With DD-RSH-CAM, as a correction to r2SCAN+rVV10, we obtain for the (001) surface of KSnBr2F in P21/m a depth of the DD-RSH-CAM conduction band minimum below the vacuum level of 2.29 eV and a DD-RSH-CAM ionization potential of the most stable surface of 6.95 eV.
With DD-RSH-CAM, as a correction to r2SCAN, we obtain for the (001) surface of RbPO3 in Pnma (remark: the crystal distorts in a learned potential) a depth of the DD-RSH-CAM conduction band minimum below the vacuum level of -0.41 eV and a DD-RSH-CAM ionization potential of the most stable surface of 9.56 eV.
Calculations on orthorhombic B2BeC2(0 1 0) surface in Pmmn with DD-RSH-CAM, as a correction to r2SCAN yield a depth of the DD-RSH-CAM conduction band minimum below the vacuum level of 3.02 eV and a DD-RSH-CAM ionization potential of the most stable surface of 4.29 eV.
With DD-RSH-CAM, as a correction to r2SCAN+rVV10, we obtain for monoclinic SSeSi(1 0 0) surface in P21/c a depth of the DD-RSH-CAM conduction band minimum below the vacuum level of 2.91 eV and a DD-RSH-CAM ionization potential of the most stable surface of 7.12 eV.
With DD-RSH-CAM, as a correction to r2SCAN, we obtain for the (10-1) surface of Rb4SnO4 in P-1 a depth of the DD-RSH-CAM conduction band minimum below the vacuum level of -0.71 eV and a DD-RSH-CAM ionization potential of the most stable surface of 5.33 eV.
Calculations on dolomite-type B2MgO6Sn(10-14) surface with DD-RSH-CAM, as a correction to r2SCAN (remark: about 0.5 eV less on a face of like energy) yield a depth of the DD-RSH-CAM conduction band minimum below the vacuum level of 2.50 eV and a DD-RSH-CAM ionization potential of the most stable surface of 10.43 eV.
Calculations on monoclinic Br6Sn2Sr(2 0 1) surface in C2/m with DD-RSH-CAM, as a correction to r2SCAN+rVV10 yield a depth of the DD-RSH-CAM conduction band minimum below the vacuum level of 3.41 eV and a DD-RSH-CAM ionization potential of the most stable surface of 7.66 eV.
With DD-RSH-CAM, as a correction to r2SCAN, we obtain for the (100) surface of BeCdGe2P4 in I-4 a depth of the DD-RSH-CAM conduction band minimum below the vacuum level of 3.75 eV and a DD-RSH-CAM ionization potential of the most stable surface of 5.49 eV.
Calculations on farringtonite magnesium orthophosphate(0 1 1) surface with DD-RSH-CAM, as a correction to r2SCAN yield a depth of the DD-RSH-CAM conduction band minimum below the vacuum level of 1.11 eV and a DD-RSH-CAM ionization potential of the most stable surface of 11.23 eV.
With DD-RSH-CAM, as a correction to r2SCAN, we obtain for orthorhombic AlGa2N3(0 1 0) surface in Imm2 a depth of the DD-RSH-CAM conduction band minimum below the vacuum level of 2.70 eV and a DD-RSH-CAM ionization potential of the most stable surface of 7.03 eV.
With DD-RSH-CAM, as a correction to r2SCAN+rVV10, we obtain for rhombohedral F3RbSn(0001) surface in R-3 (remark: about 0.8 eV less on a face of like energy) a depth of the DD-RSH-CAM conduction band minimum below the vacuum level of -0.13 eV and a DD-RSH-CAM ionization potential of the most stable surface of 6.81 eV.
With DD-RSH-CAM, as a correction to r2SCAN, we obtain for wurtzite aluminium nitride(10-10) surface in P63mc a depth of the DD-RSH-CAM conduction band minimum below the vacuum level of 0.75 eV and a DD-RSH-CAM ionization potential of the most stable surface of 7.23 eV. In experiments on AlN (P63mc), the ionisation energy is 9.5 eV (air-exposed epitaxial film, unchanged after sputter and anneal, synchrotron ARUPS). In experiments on AlN (wurtzite, P63mc), the electron affinity is 1.9 eV (298 K).
With DD-RSH-CAM, as a correction to r2SCAN+rVV10, we obtain for tetragonal Ag2BGaSe4(1 0 1) surface in I-4 (remark: from the mean of two faces 0.4 eV apart) a depth of the DD-RSH-CAM conduction band minimum below the vacuum level of 3.73 eV and a DD-RSH-CAM ionization potential of the most stable surface of 6.08 eV.